Q: What does r2SCAN give for CsF<sub>5</sub>Hf in Pnma, No. 62?
A: The calculated E<sub>gap</sub> is 7.78 eV.

Q: What does r2SCAN give for O<sub>4</sub>Sr<sub>3</sub> in C2/m, No. 12?
A: The heat of formation is -2.57 eV/atom.

Q: What does a calculation of effective masses (r²SCAN on HSE06's structure, without spin-orbit coupling) give for SSeSi in Ima2, No. 46?
A: The lowest hole effective mass in any crystal direction is 1.01 m_e, the effective hole mass m<sub>h</sub>* along the direction of largest mass is 43.51 m_e, the m*<sub>DOS</sub>,h is 6.07 m_e, the energy separation between the highest and second-highest valence bands at the VBM k-point is 1.14 eV and the minimum VB1–VB2 splitting over states near the VBM is 0.95 eV.

Q: What does HSE06 give for KO<sub>4</sub>Re in I4<sub>1</sub>/a, No. 88?
A: The calculated direct band gap is 5.67 eV.

Task: estimate the r2SCAN result for AlGaHgSe<sub>4</sub> in I-4, No. 82.
Answer: high-frequency relative permittivity 7.16

Q: What does r²SCAN+rVV10 give for LaPS<sub>3</sub>Se in Pnnm, No. 58?
A: The total magnetic moment per atom is 0.00 μ_B/atom.

Task: estimate the r²SCAN+rVV10 result for Na3Li2Hg3 in P63/mcm.
Answer: total magnetic moment per atom 0.00 μ_B/atom

Q: What does linear response in PBEsol give for ScNi2Si2 in I4/mmm?
A: The electron-phonon coupling parameter λ<sub>el</sub>-ph is 0.33.

Task: estimate the r2SCAN result for TlLaO2 in Fd-3m.
Answer: mean atomic volume 19.0 Å3/atom

Q: What does r2SCAN give for Bi<sub>2</sub>IO<sub>4</sub>Y in P4/mmm, No. 123?
A: The calculated density is 7.83 g/cc, the decomposition energy (negative if stable) is -58 meV/atom and the atomization energy per atom is 4.76 eV/atom.

Task: estimate the r²SCAN+rVV10 result for PtTa in P4/mmm, No. 123.
Answer: calculated density 18.89 g/cc, decomposition energy (negative if stable) 195 meV/atom, atomization energy per atom 7.73 eV/atom and total density of states (TDOS) at E<sub>F</sub> 0.77 per eV per atom

Task: estimate the r²SCAN+rVV10, from the Fermi surface result for LaMo6Se8 in R-3.
Answer: ⟨ω<sub>p</sub>⟩ 1.12 eV